Simulation summary

At the RPBE//r2SCAN+rVV10 level, an inhibitor layer of octylphosphonic acid (bound by OctPO3H2 → PC8H18O3* + ½ H2) on clean ruthenium (0001) surface (1.57 nm² supercell) (remark: r2SCAN+rVV10 missed its lab check on layers' densities and losses) shows a reaction energy per added molecule from 0 to 0.6 per nm² of 0.35 eV.